formula; system; functional; remark; formation energy of a vacancy with respect to N2 at 0 K, without correction [eV]
Al(111)/wz-Al0.67Sc0.33N(0001)/Al(111) heterostructure under short-circuit conditions; 8 cation planes thick, ordered alloy with zigzag chains of the rarer cation, fcc Al strained to fit the film, abrupt single-domain model, polarized from bottom to top, with one N vacancy in the layer of cation plane 6 from the bottom, one per 55 Å², neutral cell; LDA on r2SCAN+rVV10 geometries; "not checked against measurements; an electrode reconstructed"; 4.79